| Formula | Symmetry | Theory | Electrons per atom (filled shells, Mn 3d) | Band centre from the Fermi level (filled shells, Mn 3d) [eV] | Electrons per atom (filled shells, Co 3d) | Band centre from the Fermi level (filled shells, Co 3d) [eV] | Electrons per atom (filled shells, Ge 4s) | Band centre from the Fermi level (filled shells, Ge 4s) [eV] |
|---|---|---|---|---|---|---|---|---|
| Mn2CoGe | P4/mmm | DFT (r2SCAN) | 5.7 | -2.92 | 7.8 | -2.70 | 1.5 | -9.87 |